Computed values

In2Sb2Se3Te3 [C2/m], sheet, 2 layers; MVS; VBM depth below vacuum 5.65 eV
ScRhGe (scandium rhodium germanide) [P6̄2m, #189]; HSE06; formation energy from the elements -1.18 eV atom⁻¹
Sr3AsClBr2 [P4/mmm], neutral Cl-on-Br antisite, 28-atom cell, from the pure elements; LDA (remark: doubtful: it includes the strain energy of another functional's geometry); energy of formation -0.23 eV
Cr₃C₂ (chromium carbide) [Cmcm, #63], Cr-site Mo (site 2 of 2), 1 in every 18 substituted; r²SCAN; energy of substitution 0.11 eV
Ru-Zn-In compound Ru₂Zn₁₁In [Pmma, #51], middle one of the dopant pairs; r²SCAN; electronic density of states near the Fermi level (within about 0.4 eV) 0.354 states/eV per atom; pair interaction energy (negative = attractive) -0.097 eV
Ta-Nb compound TaNb₈, (100) surface slab, about 10 Å thick, with vanadium in place of the outermost niobium; PBEsol; E_vac − EF 3.64 eV
Sc₂GeO₅ [C2/c, #15], neutral O vacancy defect (site 7 of 8), simulation box of 48 atoms; HSE06; avg. 1NN radial relaxation around the defect (+ outward, − inward) 0.040 Å; maximum change in position of a host atom 0.044 Å
BaSrPt₂Te₂ (barium strontium platinum telluride) [Imm2, #44]; r²SCAN; formation energy from the elements -1.26 eV atom⁻¹
Ba₂MgF₆ (barium magnesium fluoride) [P3̄m1, #164]; GW (G0W0 from PBEsol); calculated VBM–CBM gap 10.70 eV
Mg3ScZr2 [C2/m]; r²SCAN; electronic density of states near the Fermi level (within about 0.4 eV) 0.869 states/eV per atom
K₂Ag₂GeS₄ [Fddd, #70], (001) surface plane, slab thickness = 15.5 Å; HSE12s; VBM depth below vacuum 5.62 eV
Pb₂CdSe₂Te [Immm, #71], (010) surface plane, slab thickness = 9.1 Å; r2SCAN+rVV10+SOC; calculated VBM–CBM gap 0.49 eV
V-Co-Pt-Pd compound VCoPtPd [I4̄m2, #119], (100) surface plane, slab thickness = 3.7 Å; PBEsol+SOC (remark: doubtful: the run may have ended in a false, metastable or unconverged electronic or spin state); electronic density of states near the Fermi level (within about 0.2 eV) 1.408 states/eV per atom; highest spin moment of any atom 0.002 μ_B
Rb₂NiS₂ (rubidium nickel sulfide) [Immm, #71], (010) surface plane, slab thickness = 10.7 Å; HISS; VBM depth below vacuum 4.73 eV
La₈Sn₅P (lanthanum tin phosphide) [I4̄, #82]; mBEEF; electronic density of states near the Fermi level (within about 0.4 eV) 0.692 states/eV per atom
Y-Ir-Zn compound Y₈IrZn₂ [C2/m, #12], (110) surface plane, slab thickness = 9.6 Å; r²SCAN; electronic density of states near the Fermi level (within about 0.2 eV) 1.090 states/eV per atom
Sc₄SiSe₃ [I4/mmm, #139]; SevenNet-0 (machine-learned potential); Hill-averaged shear modulus GH 31.75 GPa; modulus of elasticity (Hill average) 83.42 GPa; single-crystal elastic constant C11 157.3 GPa; single-crystal elastic constant C12 34.96 GPa; single-crystal elastic constant C13 32.10 GPa; single-crystal elastic constant C33 159.2 GPa
6R-TaSe₂; vdW-DF3-opt2; electronic density of states near the Fermi level (within about 0.4 eV) 0.562 states/eV per atom
Mn₃Sn₂Se₂ (manganese tin selenide) [R3̄m, #166], Sn-site As (12-fold site), 1 in every 8 substituted; MACE-MPA-0 (machine-learned potential); energy of substitution 0.28 eV
Ba₄AsSe₂ [Cmcm, #63], (010) surface plane, slab thickness = 15.1 Å; HSE06 (remark: doubtful); electronic density of states near the Fermi level (within about 0.2 eV) 0.496 states/eV per atom
CuSnSbSe3 [P21/m], neutral Sb-on-Se antisite (next to 3 Cu), 24-atom cell; r²SCAN; avg. 1NN radial relaxation around the defect (+ outward, − inward) 0.024 Å; maximum change in position of a host atom 0.498 Å
δ-WN, W-site Bi, 1 in every 18 substituted; PBEsol (remark: doubtful: the cell isn't fully relaxed); energy of substitution 3.79 eV
Cd₃HgZn₂S₆ (cadmium mercury zinc sulfide) [P3m1, #156], Cd-site In (site 1 of 3), 1 in every 12 substituted; r²SCAN; unit-cell parameter a 4.036 Å; unit-cell edge length c 20.09 Å; average distance from the dopant site to its 4 nearest neighbors 2.524 Å; change in cell volume per atom 0.702 %
Ag-Cu-Al compound Ag₂CuAl₄ [Cm, #8]; EAM (force field) (remark: doubtful: it relaxed to a cell whose proportions differ from the given one's by over 8%); V/N 16.1 Å3/atom
Pb₃S₂Se [Cm, #8], neutral S-on-Pb antisite defect (site 6 of 6), 36-atom host supercell, chemical potentials taken from the elemental phases; r2SCAN+rVV10 (remark: doubtful: it includes the strain energy of another functional's geometry); energy of formation 2.20 eV
Zr-Co-Zn compound Zr₃Co₂Zn [P4/mmm, #123], neutral Zn vacancy defect, simulation box of 24 atoms; HISS (remark: doubtful: the cells may be in different spin or electronic states, so their differences needn't come from the stated change); electronic density of states near the Fermi level (within about 0.4 eV) 0.434 states/eV per atom; net μ_spin per cell 6.56 μ_B
HfW₂RuO₈ (hafnium tungsten ruthenium oxide) [Cmm2, #35]; PBEsol; formation energy from the elements -2.14 eV atom⁻¹
Fr₂NiH₂F₂ [Fmmm, #69]; r²SCAN; V/N 24.5 Å3/atom
Ba-Sn-Bi compound Ba₂SnBi₂ [Cmc2₁, #36], (100) surface plane, slab thickness = 9.4 Å; HISS; VBM depth below vacuum 3.23 eV
Hf2TeSe [Pc]; optB88-vdW (remark: doubtful: it includes the strain energy of another functional's geometry); formation energy from the elements -0.79 eV atom⁻¹
Ag-In-Bi compound Ag₄InBi [F4̄3m, #216]; HSE06; calculated gap between the highest occupied and lowest unoccupied levels 0.000 eV
Au-Cu compound Au₃Cu₂, (001) surface slab, t_film ≈ 13 Å, surface ∥ parent {111}_tet; LDA (VWN) (remark: doubtful); electronic density of states near the Fermi level (within about 0.2 eV) 0.314 states/eV per atom